Computed values

## clean (110) surface of tungsten, surface W atom (bonded to 10 W, and to O of the adsorbate; 0.3 Å above the adsorbate-free surface's top heavy atom) beside reacted Si(OEt)4 (split into C6H15O3Si (on W) and C2H5O (on W)), coverage 0.88 per nm²
r2SCAN on r2SCAN+rVV10 geometries results
remark: other products may be lower
Bader charge of W (ground state): 0.55 e
Bader charge of W (with the core hole, counting its charge): 0.00 e

## 4H-SiC (space group P63mc), W on Si's site, 4H polytype, charge +2, on the Si site with 4 C at 1.88 to 1.89 Å, atom: W with 4 C at 1.96 Å, part of the defect
r²SCAN results
Bader charge of W (ground state): 1.90 e

## bare C54-TiSi2(001), W atom (bonded to 6 C, and to Si of the surface) of intact adsorbed W(CO)6, coverage 0.64 per nm²
r2SCAN on r2SCAN+rVV10 geometries results
remark: the thin slab distorts; the surface is metastable, as it has a lower form; at best metastable, as a reacted form is lower
Bader charge of W (ground state): 1.42 e
Bader charge of W (with the core hole, counting its charge): 1.11 e
adsorbate's gain of Bader electrons with the core hole (which overstates the charge transfer): 0.80

## bare RuAl(110) surface, W atom (bonded to 6 C, and to 2 Al of the surface) of intact adsorbed W(CO)6, coverage 1.00 per nm²
r2SCAN on r2SCAN+rVV10 geometries results
remark: at best metastable, as a reacted form is lower
Bader charge of W (ground state): 1.29 e
Bader charge of W (with the core hole, counting its charge): 0.91 e
adsorbate's gain of Bader electrons with the core hole (which overstates the charge transfer): 0.95

## monoclinic HfO2(010) between W(110) electrodes, W atom (bonded to 10 W at 2.64 to 3.26 Å and 2 Hf at 3.27 to 3.60 Å; in the electrode's outer plane) in a stack
r²SCAN results
remark: one small model of the interface
Bader charge of W (ground state): -0.23 e

## an extra W atom in amorphous Ru50Ta50, relaxed from the largest voids, mean over sites
r²SCAN results
remark: a learned potential made the glass
Bader charge of W (at the easiest hop's saddle): -0.10 e
Bader volume of W (at the easiest hop's saddle): 17.7 Å³
magnetic moment of W (at the easiest hop's saddle): 0.0 μB
distance from W to its nearest atom (at the easiest hop's saddle): 2.46 Å

## 2H-tungsten(IV) selenide, V_W-V_W pair, 2H polytype, at the measured lattice, charge 0
r²SCAN results
Bader charge of W (one atom 5.1 Å from the defect's centre): 1.15 e

## clean (110) surface of molybdenum, W atom (in Cl3W; bonded to 3 Cl, and to 3 Mo of the surface) of the adsorbed product of the step WCl4* → WCl3* + Cl* (earlier: WCl5 dissociates at its bond to Cl), coverage 0.89 per nm²
r2SCAN on r2SCAN+rVV10 geometries results
remark: the product may have lower forms
Bader charge of W (ground state): 0.56 e
Bader charge of W (with the core hole, counting its charge): 0.19 e
adsorbate's gain of Bader electrons with the core hole (which overstates the charge transfer): 1.27

## an extra W atom in amorphous Zr41Si11N48, relaxed from the largest voids, mean over sites
r²SCAN results
remark: a learned potential made the glass
Bader charge of W (at rest): 0.66 e
Bader volume of W (at rest): 18.5 Å³
magnetic moment of W (at rest): 0.0 μB
distance from W to its nearest atom (at rest): 2.02 Å

## Mo2C (space group Pbcn), W on Mo's site
r²SCAN results
Bader charge of W: 0.85 e
magnetic moment of W: 0.0 μB
relaxation volume: 0.0 Å³
shortest W-C distance: 2.09 Å

## 2H-tungsten disulphide, Cl_S-V_S pair, 2H polytype, at the measured lattice, charge -1
r²SCAN results
Bader charge of W (mean over 2 atoms 1.7 Å from the defect's centre): 1.11 e
Bader charge of W (one atom 1.8 Å from the defect's centre): 1.08 e
Bader charge of S (mean over 4 atoms 3.4 Å from the defect's centre): -0.72 e
Bader charge of S (mean over 8 atoms 3.5 Å from the defect's centre): -0.69 e
Bader charge of W (one atom 3.7 Å from the defect's centre): 1.30 e

## lone W adatom on a suspended 1H-MoS2 sheet, one layer thick, where the three S columns around one ring are vacant, where it lands
r2SCAN+rVV10 results
Bader charge of W: 0.24 e
Hirshfeld moment of W: 0.00 μB
net spin moment: 0 μB
shortest W-Mo distance: 2.42 Å
shortest W-S distance: 2.57 Å

## CoSi2 (space group Fm-3m), W on Si's site
r²SCAN results
Bader charge of W: 0.87 e
magnetic moment of W: 0.0 μB
relaxation volume: 6.3 Å³
shortest W-Co distance: 2.32 Å
shortest W-Si distance: 2.69 Å

## clean NiSi(010) (Pnma setting, b the shortest axis), W atom (bonded to 6 F, and to Si of the surface) of intact adsorbed WF6, coverage 0.89 per nm²
r2SCAN on r2SCAN+rVV10 geometries results
remark: the thin slab distorts; the surface is metastable, as it has a lower form; partly dissociated, with a bond stretched by over 18%; at best metastable, as a reacted form is lower
Bader charge of W (ground state): 2.60 e
Bader charge of W (with the core hole, counting its charge): 2.24 e
adsorbate's gain of Bader electrons with the core hole (which overstates the charge transfer): 1.21

## molybdenum mononitride (MoN) (space group Pnma, #62), W_i diffusion, axes b < c < a
r²SCAN results
Bader charge of W (at the transition state): 1.69 e
magnetic moment of W (at the transition state): 0.0 μB
relaxation volume (at the transition state): 25.2 Å³
shortest W-N distance (at the transition state): 2.07 Å
shortest W-Mo distance (at the transition state): 2.68 Å

## clean (0001) surface of ruthenium, W atom (bonded to 5 Cl, and to 3 Ru of the surface) of intact adsorbed WCl5, coverage 0.99 per nm²
r2SCAN on r2SCAN+rVV10 geometries results
remark: at best metastable, as a reacted form is lower
Bader charge of W (ground state): 1.63 e
Bader charge of W (with the core hole, counting its charge): 1.18 e
local spin moment of W (ground state): 0.84 μB
local spin moment of W (with the core hole): -0.01 μB
adsorbate's gain of Bader electrons with the core hole (which overstates the charge transfer): 1.24